Computed values

With DFT (PBE), we obtain for ordered Zr0.75Ti0.25O2 (#121) (+0.75% biaxial strain in the (001) plane) (remark: doubtful) an effective mass of electrons of 2.64 m_e.